Simulation summary

TiMnFe2Ir2Al2 [Fmm2, orthorhombic]
functional: GGA-PBEsol
N(E) within ~0.4 eV of E_F: 0.550 states/eV per atom
electron spin polarization in an energy window around E_F: 68.23 %
maximum local spin moment: 2.770 Bohr magnetons
ΔE relative to the P-4m2 ordered structure (100% unlike pairs): 35.18 meV atom⁻¹